reaction Ni(dmap)2* → Ni(CH3N(CH3)CH2C(CH3)O)(dmap)* + H* on Al/Ni-terminated NiAl(110) precovered with 1.2 dmap per nm², 1.64 nm² cell, dmap: 1-dimethylamino-2-propoxide by harmonic transition-state theory on optB88-vdW//rev-vdW-DF2 (remark: the same calculation in rev-vdW-DF2 missed its lab check on clean surfaces' barriers; the layer has a lower arrangement that the search missed; the search may have missed a lower arrangement of the layer; may be too fast, as any rise to the separated fragments isn't counted) -> log10 of the rate constant of the forward reaction in s⁻¹ at 200 °C 0.1, log10 of the rate constant of the forward reaction in s⁻¹ at 300 °C 2.5, log10 of the rate constant of the forward reaction in s⁻¹ at 400 °C 4.2
reaction Mo(HN(CH3)2)(N(CH3)2)3(NH2)* → Mo(N(CH3)2)3(NH2)* + HN(CH3)2* on Mo/N-terminated β-Mo2N(001) by harmonic transition-state theory on r2SCAN+rVV10//rev-vdW-DF2 (remark: the same calculation in rev-vdW-DF2 missed its lab check on barriers; may include the slab's own magnetism; the barrier may be too low, as DFT didn't follow the whole path) -> log10 of the rate constant of the forward reaction in s⁻¹ at 200 °C 6.4, log10 of the rate constant of the forward reaction in s⁻¹ at 300 °C 7.9, log10 of the rate constant of the forward reaction in s⁻¹ at 400 °C 8.9, log10 k_b (s⁻¹ per site, unit coverages) at 300 °C -0.6
reaction MoO2Cl* → MoOCl* + O* on Si-terminated Mo3Si(110) precovered with 8.9 O per nm², 1.35 nm² cell by harmonic transition-state theory on RPBE//rev-vdW-DF2 (remark: the surface itself rearranges; the layer rearranges into a higher form than its reference, and a lower one may exist; the layer has a lower arrangement that the search missed; the barrier may be far too high, as the path may not begin at the reactant's lowest pose) -> log10 of the rate constant of the forward reaction in s⁻¹ at 200 °C 6.5, log10 of the rate constant of the forward reaction in s⁻¹ at 300 °C 7.6, log10 of the rate constant of the forward reaction in s⁻¹ at 400 °C 8.4
reaction MoH2Cp2* + H* → MoH2(Cp)* + CpH* on Mo(321) by harmonic transition-state theory on r2SCAN+rVV10//rev-vdW-DF2 (remark: the same calculation in rev-vdW-DF2 missed its lab check on barriers; an adsorbate's ring lies on the surface, and has nearly left its metal; only an estimate, as no saddle converged) -> log10 of the forward rate constant in site⁻¹ s⁻¹ at 200 °C and unit coverages -6.6, log10 of the forward rate constant in site⁻¹ s⁻¹ at 300 °C and unit coverages -3.3, log10 of the forward rate constant in site⁻¹ s⁻¹ at 400 °C and unit coverages -1.0
the reaction Rh(CH2CHCH2)(CO)2* → Rh(CH2CHCH)(CO)2* + H* on Rh(111) precovered with 6.0 NH per nm², 1.01 nm² cell by harmonic transition-state theory on rev-vdW-DF2 (remark: this method missed its lab check on clean surfaces' barriers; the layer rearranges into a higher form than its reference, and a lower one may exist; may be too fast, as any rise to the separated fragments isn't counted) -> log10 of the rate constant of the forward reaction in s⁻¹ at 200 °C 4.3, log10 of the rate constant of the forward reaction in s⁻¹ at 300 °C 5.8, log10 of the rate constant of the forward reaction in s⁻¹ at 400 °C 6.8, log10 of the reactive sticking probability at 300 °C, assuming no blocking by the layer 0.0
CH2CC* dissociation into CH2* and C2* on the Si/Ti-terminated Ti5Si3(0001) surface by harmonic transition-state theory on rev-vdW-DF2 (remark: this method missed its lab check on barriers; the program warned about an electronic state) -> log10 of the rate constant of the forward reaction in s⁻¹ at 200 °C 2.4, log10 of the rate constant of the forward reaction in s⁻¹ at 300 °C 4.2, log10 of the rate constant of the forward reaction in s⁻¹ at 400 °C 5.5
the reaction ZrF2* → ZrF* + F* on Si-terminated ZrSi2(021) (axes c < a < b) by harmonic transition-state theory on rev-vdW-DF2 (remark: this method missed its lab check on barriers) -> log10 of the rate constant of the forward reaction in s⁻¹ at 200 °C 4.0, log10 of the rate constant of the forward reaction in s⁻¹ at 300 °C 5.5, log10 of the rate constant of the forward reaction in s⁻¹ at 400 °C 6.6, log10 k_b (s⁻¹ per site, unit coverages) at 300 °C 7.8
elementary step *SiClI2 → *SiI2 + *Cl on tetragonal-phase MoSi2(110) with mixed Mo/Si termination by harmonic transition-state theory on rev-vdW-DF2 (remark: this method missed its lab check on barriers) -> log10 of the rate constant of the forward reaction in s⁻¹ at 200 °C 6.8, log10 of the rate constant of the forward reaction in s⁻¹ at 300 °C 7.8, log10 of the rate constant of the forward reaction in s⁻¹ at 400 °C 8.5, log10 k_b (s⁻¹ per site, unit coverages) at 300 °C 7.5
surface reaction CH2C_ads → CH2_ads + C_ads at the Al/Ru-terminated (110) surface of RuAl by harmonic transition-state theory on RPBE//rev-vdW-DF2 -> log10 of the rate constant of the forward reaction in s⁻¹ at 200 °C -5.6, log10 of the rate constant of the forward reaction in s⁻¹ at 300 °C -2.4, log10 of the rate constant of the forward reaction in s⁻¹ at 400 °C -0.1, log10 k_b (s⁻¹ per site, unit coverages) at 300 °C -0.9
reaction acac* → CH3C(CH)O* + CH3CO* on Ir(100), acac: acetylacetonate by harmonic transition-state theory on optB88-vdW//rev-vdW-DF2 (remark: the same calculation in rev-vdW-DF2 missed its lab check on barriers) -> log10 of the rate constant of the forward reaction in s⁻¹ at 200 °C 9.0, log10 of the rate constant of the forward reaction in s⁻¹ at 300 °C 9.7, log10 of the rate constant of the forward reaction in s⁻¹ at 400 °C 10.3, log10 k_b (s⁻¹ per site, unit coverages) at 300 °C 2.7
dissociation of adsorbed SiI3CH3 into adsorbed CH3 and SiI3 on Si/Ti-terminated C54-TiSi2(131) (axis setting a < b < c) by harmonic transition-state theory on rev-vdW-DF2 (remark: this method missed its lab check on barriers; an adsorbate has partly split; it probably has a faster way to split; only an estimate, as no saddle converged) -> log10 of the rate constant of the forward reaction in s⁻¹ at 200 °C 6.0, log10 of the rate constant of the forward reaction in s⁻¹ at 300 °C 7.2, log10 of the rate constant of the forward reaction in s⁻¹ at 400 °C 8.0
reaction HfCp2(NH)Cl* + H* → HfCp2(NH)* + HCl* on Hf/N-terminated HfN(100) by harmonic transition-state theory on rev-vdW-DF2 (remark: this method missed its lab check on barriers; the barrier may be far too high, as the path may not begin at the reactant's lowest pose; the path's real top is probably higher; probably too high; only an estimate, as no saddle converged; a reactant or product has no intact minimum) -> log10 of the forward rate constant in site⁻¹ s⁻¹ at 200 °C and unit coverages -22.7, log10 of the forward rate constant in site⁻¹ s⁻¹ at 300 °C and unit coverages -16.0, log10 of the forward rate constant in site⁻¹ s⁻¹ at 400 °C and unit coverages -11.2
CH3NH2(a) → CH2NH2(a) + H(a) on the Si-terminated (110) face of Mo5Si3 by harmonic transition-state theory on optB88-vdW//rev-vdW-DF2 (remark: the same calculation in rev-vdW-DF2 missed its lab check on barriers) -> log10 of the rate constant of the forward reaction in s⁻¹ at 200 °C 2.8, log10 of the rate constant of the forward reaction in s⁻¹ at 300 °C 4.4, log10 of the rate constant of the forward reaction in s⁻¹ at 400 °C 5.5, log10 k_b (s⁻¹ per site, unit coverages) at 300 °C 2.5, log10 γ at 300 °C, γ = reaction probability per gas-surface collision -3.3
reaction CH2C(CH2)NC* → CH2CCH2* + CN* on Ni-terminated δ-Ni2Si(100) (axes b < a < c) precovered with 8.6 SiCl per nm², 1.05 nm² cell by harmonic transition-state theory on rev-vdW-DF2 (remark: this method missed its lab check on clean surfaces' barriers; the layer has a lower arrangement that the search missed; the layer rearranges into a higher form than its reference, and a lower one may exist) -> log10 of the rate constant of the forward reaction in s⁻¹ at 200 °C -3.8, log10 of the rate constant of the forward reaction in s⁻¹ at 300 °C -1.2, log10 of the rate constant of the forward reaction in s⁻¹ at 400 °C 0.6
RuCl4* → RuCl3* + Cl* on Ru(0001) already carrying 5.9 × 10¹⁴ CH3/cm², 1.02 nm² cell by harmonic transition-state theory on RPBE//rev-vdW-DF2 (remark: the saddle has no imaginary mode on a rigid slab; the layer rearranges into a higher form than its reference, and a lower one may exist; may be too fast, as any rise to the separated fragments isn't counted) -> log10 of the rate constant of the forward reaction in s⁻¹ at 200 °C 10.1, log10 of the rate constant of the forward reaction in s⁻¹ at 300 °C 10.6, log10 of the rate constant of the forward reaction in s⁻¹ at 400 °C 10.9, log10 of the reactive sticking probability at 300 °C, assuming no blocking by the layer 0.0
the reaction Cu(P(CH3)3)(acac)* → Cu(CH3C(O)CHC(CH2)O)(P(CH3)3)* + H* on Al-terminated θ-CuAl2(001) precovered with 5.5 C2H5 per nm², 1.83 nm² cell, acac: acetylacetonate by harmonic transition-state theory on r2SCAN+rVV10//rev-vdW-DF2 (remark: the same calculation in rev-vdW-DF2 missed its lab check on clean surfaces' barriers; the surface itself rearranges; an adsorbed state may be short-lived; it may split as it lands; the layer rearranges into a higher form than its reference, and a lower one may exist; may be too fast, as any rise to the separated fragments isn't counted) -> log10 of the rate constant of the forward reaction in s⁻¹ at 200 °C -0.4, log10 of the rate constant of the forward reaction in s⁻¹ at 300 °C 1.2, log10 of the rate constant of the forward reaction in s⁻¹ at 400 °C 2.3
the reaction SiClI2* → SiClI* + I* on Co/Si-terminated CoSi2(110) by harmonic transition-state theory on RPBE//rev-vdW-DF2 (remark: the saddle has no imaginary mode on a rigid slab) -> log10 of the rate constant of the forward reaction in s⁻¹ at 200 °C 11.7, log10 of the rate constant of the forward reaction in s⁻¹ at 300 °C 11.9, log10 of the rate constant of the forward reaction in s⁻¹ at 400 °C 11.9, log10 k_b (s⁻¹ per site, unit coverages) at 300 °C 9.6
reaction Ni(dmap)2* → Ni(CH3N(CH3)CHCH(CH3)O)(dmap)* + H* on Ni/Si-terminated NiSi(111) precovered with 2.6 N(CH3)2 per nm², 1.54 nm² cell, dmap: 1-dimethylamino-2-propoxide by harmonic transition-state theory on rev-vdW-DF2 (remark: this method missed its lab check on clean surfaces' barriers; the layer rearranges into a higher form than its reference, and a lower one may exist; may be too fast, as any rise to the separated fragments isn't counted) -> log10 of the rate constant of the forward reaction in s⁻¹ at 200 °C -7.5, log10 of the rate constant of the forward reaction in s⁻¹ at 300 °C -3.9, log10 of the rate constant of the forward reaction in s⁻¹ at 400 °C -1.3
reaction Al(CH3CH(CH2)CH3)* + H* → Al* + CH3CH(CH3)CH3* on Al-terminated D023-ZrAl3(110) by harmonic transition-state theory on RPBE//rev-vdW-DF2 -> log10 of the forward rate constant in site⁻¹ s⁻¹ at 200 °C and unit coverages -5.8, log10 of the forward rate constant in site⁻¹ s⁻¹ at 300 °C and unit coverages -2.5, log10 of the forward rate constant in site⁻¹ s⁻¹ at 400 °C and unit coverages -0.1, log10 k_b (s⁻¹ per site, unit coverages) at 300 °C -5.0
the reaction RuO4* → RuO3* + O* on Ru/Si-terminated CsCl-type RuSi(110) precovered with 6.2 Cl per nm², 0.97 nm² cell by harmonic transition-state theory on RPBE//rev-vdW-DF2 (remark: the surface itself rearranges; the layer rearranges into a higher form than its reference, and a lower one may exist; the saddle has no imaginary mode on a rigid slab; the search may have missed a lower arrangement of the layer; may be too fast, as any rise to the separated fragments isn't counted) -> log10 of the rate constant of the forward reaction in s⁻¹ at 200 °C 12.8, log10 of the rate constant of the forward reaction in s⁻¹ at 300 °C 12.9, log10 of the rate constant of the forward reaction in s⁻¹ at 400 °C 12.9
the reaction HF* → F* + H* on Si-terminated TaSi2(10-12) precovered with 19.6 F per nm², 1.53 nm² cell by harmonic transition-state theory on rev-vdW-DF2 (remark: this method missed its lab check on clean surfaces' barriers; the surface itself rearranges; the layer rearranges into a lower form than its reference; the layer has a lower arrangement that the search missed; counts from the reactant's rearranged layer; the top may be too high, as its layer is in a higher form than the reactant's; may include a further rebuilding of the surface; a lower path, on which other bonds change too, may exist) -> log10 of the rate constant of the forward reaction in s⁻¹ at 200 °C -9.1, log10 of the rate constant of the forward reaction in s⁻¹ at 300 °C -5.2, log10 of the rate constant of the forward reaction in s⁻¹ at 400 °C -2.5
CH3C(CH)NC(CH2)NC(CH2)CH2* → CH3C(C)NC(CH2)NC(CH2)CH2* + H* step on the (001) face of Al/Cu-terminated η2-CuAl, indexed with b < c < a by harmonic transition-state theory on rev-vdW-DF2 (remark: this method missed its lab check on barriers) -> log10 of the rate constant of the forward reaction in s⁻¹ at 200 °C -0.4, log10 of the rate constant of the forward reaction in s⁻¹ at 300 °C 1.9, log10 of the rate constant of the forward reaction in s⁻¹ at 400 °C 3.6, log10 k_b (s⁻¹ per site, unit coverages) at 300 °C 5.2
dissociation of adsorbed SiCl4 into adsorbed SiCl3 and Cl on the Br-covered, Si-terminated NbSi2(10-12) surface (6.5 Br nm⁻²), 1.53 nm² cell by harmonic transition-state theory on rev-vdW-DF2 (remark: this method missed its lab check on clean surfaces' barriers; the surface itself rearranges; the layer rearranges into a higher form than its reference, and a lower one may exist; DFT didn't follow the whole path; may be too fast, as any rise to the separated fragments isn't counted) -> log10 of the rate constant of the forward reaction in s⁻¹ at 200 °C -16.9, log10 of the rate constant of the forward reaction in s⁻¹ at 300 °C -11.9, log10 of the rate constant of the forward reaction in s⁻¹ at 400 °C -8.3, log10 of the reactive sticking probability at 300 °C, assuming no blocking by the layer -24.9